Calculated properties

| Formula | Symmetry | System | lab value | Theory | Remark | Result |
|---|---|---|---|---|---|---|
| NaLi2TlCd4Co2S8 | P-3m1 | - | - | HSE06 | - | calculated direct band gap 2.53 eV |
| tetragonal ordered W0.5Mo0.5Si2 | No. 123 | - | - | r²SCAN | - | bulk elastic modulus 227 GPa |
| cubic PdFeTi2 | No. 225 | - | - | r²SCAN | - | bulk elastic modulus 148 GPa |
| orthorhombic SnMnZr | No. 62 | - | - | r²SCAN | - | net magnetization 0.00 μB/atom |
| monoclinic Te2S4 | No. 12 | - | - | r2SCAN+rVV10 | - | calculated E_gap 1.44 eV |
| hexagonal BeNbB | No. 194 | - | - | a learned potential, on a structure that the potential relaxed and DFT didn't | - | MLIP-relaxed volume (no DFT relaxation) 9.94 Å³ per atom; energy of formation ΔEf from a machine-learned interatomic potential at the geometry optimized with that potential rather than DFT -0.687 eV/atom; ML-potential decomposition energy (negative if stable, structure relaxed by the potential and not by DFT) 13 meV/atom |
| Y2Cu2O5 | I41/amd | - | - | HSE06 | - | maximum local moment m_max 0.68 μ_B; saturation magnetization 0.00 T; energy of the lowest non-ferromagnetic order relative to the ferromagnetic state -33 meV per magnetic atom |
| (101)-oriented monoclinic Bi2Ag2MgCa surface | No. 11 | - | - | r2SCAN+rVV10 | - | workfunction 3.66 eV |
| La3Ru | Pnma | - | - | r²SCAN | - | modulus of elasticity in shear 13 GPa; Young modulus 35 GPa |
| rhombohedral MnSr2BaPHF4 | No. 160 | - | - | HSE06 | - | calculated E_gap 2.67 eV |
| tetragonal VO | No. 131 | - | VO (Fm-3m): formation enthalpy = -431 kJ/mol (298 K) | r2SCAN+U | - | formation energy from the elements -1.77 eV/atom |
| hexagonal Ga2Nb3LaB4 | No. 187 | - | - | r²SCAN | - | formation energy from the elements -0.58 eV/atom |
| Mn4CoGa | P42/mmc | (001) surface | - | r²SCAN | - | γ_surf 1.60 J/m2 |
| tetragonal BaKSbO4 | No. 129 | - | - | HSE06 | - | calculated direct band gap 3.88 eV; calculated fundamental gap including spin–orbit effects 3.66 eV |
| monoclinic AuCAs | No. 6 | - | - | r2SCAN+rVV10 | - | net magnetization 0.00 μB/atom |
| TlIn3S5 | C2/m | - | - | r²SCAN | - | density 5.38 g/cm3; decomposition energy ΔEd (compound minus competing phases) -7 meV/atom; cohesive energy per atom 3.42 eV/atom |
| AlBN2 | I-42d | (102) surface | - | r²SCAN | - | γ_surf 2.10 J/m2 |
| orthorhombic TiK2O2S | No. 63 | - | - | r2SCAN+rVV10 | - | modulus of elasticity in shear 26 GPa; Young modulus 66 GPa |
| CrMo2O6 | P42/mnm | - | - | HSE06 | - | net magnetization 0.00 μB/atom |
| monoclinic TiCF7 | No. 4 | - | - | r2SCAN+U+rVV10 | - | average volume per atom 11.9 Å³ per atom |
| Nb5N2 | P-1 | - | - | r²SCAN | - | average volume per atom 14.3 Å³ per atom |
| orthorhombic Ti3B2 | No. 63 | - | - | r²SCAN | - | formation energy from the elements -0.59 eV/atom |
| triclinic NbSn3Te5 | No. 1 | - | - | r2SCAN+rVV10 | - | net magnetization 0.00 μB/atom |
| Na3Fe2IrAs3 | Pmmn | - | - | r²SCAN | - | density 5.93 g/cm3; decomposition energy ΔEd (compound minus competing phases) 57 meV/atom; cohesive energy per atom 3.53 eV/atom; total density of states (TDOS) at EF 0.20 per eV per atom |
| monoclinic InAuO3 | No. 12 | - | - | a learned potential, on a structure that the potential relaxed and DFT didn't | - | MLIP-relaxed volume (no DFT relaxation) 14.30 Å³ per atom; energy of formation ΔEf from a machine-learned interatomic potential at the geometry optimized with that potential rather than DFT -0.778 eV/atom; ML-potential decomposition energy (negative if stable, structure relaxed by the potential and not by DFT) 228 meV/atom |
| rhombohedral Co2WNb | No. 160 | - | - | r²SCAN | - | density 12.11 g/cm3; decomposition energy ΔEd (compound minus competing phases) 57 meV/atom; cohesive energy per atom 5.97 eV/atom; total density of states (TDOS) at EF 0.77 per eV per atom |
| orthorhombic GaFe | No. 62 | - | - | r²SCAN | - | modulus of elasticity in shear 35 GPa; Young modulus 97 GPa |
| rhombohedral SnBiTe3 | No. 148 | - | - | r2SCAN+rVV10 | - | bulk elastic modulus 24 GPa |
| (100)-oriented tetragonal CrS2 surface | No. 122 | - | - | r2SCAN+rVV10 | - | γ_surf 0.37 J/m2 |
| monoclinic MoGeBi | No. 13 | - | - | r2SCAN+rVV10 | - | average volume per atom 21.7 Å³ per atom |
| rock-salt LaN | Fm-3m | - | formation enthalpy = -72 kcal/mol (298 K) | r²SCAN | - | formation energy from the elements -1.52 eV/atom |
| monoclinic Hf2NiN3 | No. 12 | - | - | r²SCAN | the magnetic order is undecided | maximum local moment m_max 0.94 μ_B; saturation magnetization 0.15 T; energy of the lowest non-ferromagnetic order relative to the ferromagnetic state -0.3 meV per magnetic atom |